Computed values

ordered Mg0.75Cd0.25Te [#215], point defect Re_Mg, an ordered alloy, with the pure elements as reservoirs / DFT-HSE06 (remark: a hybrid suits this metal reservoir poorly; not checked against measurements) / midgap formation energy: 5.07 eV / ground-state defect charge for E_F − E_V = E_g/2: 0.00 e / ΔE_f(q = +2) with the Fermi energy at the VBM: 3.63 eV / ΔE_f(q = +1) with the Fermi energy at the VBM: 4.04 eV / ΔE_f(q = 0) with the Fermi energy at the VBM: 5.07 eV
tetragonal perovskite BaTiO3, point defect Bi_Ti, with the pure elements as reservoirs / r²SCAN with HSE06 band edges (remark: the perfect host is probably unstable at 0 K; not checked against measurements) / midgap formation energy: 7.74 eV / ground-state defect charge for E_F − E_V = E_g/2: 1 e